{"compound": "ZnIn2SnO6", "space_group": "Ibca", "method": "DFT (r2SCAN)", "volume [Å³ per atom]": 12.4}
{"compound": "D03 TaW3", "method": "DFT (r2SCAN)", "volume [Å³ per atom]": 16.3}